Simulation summary

| formula | symmetry | theory | computed energy gap [eV] |
|---|---|---|---|
| Ag4Br5Li | I4/m | HSE06 | 2.3 |